[HSE06] KAgO2 (Cmcm): calculated band gap = 2.8 eV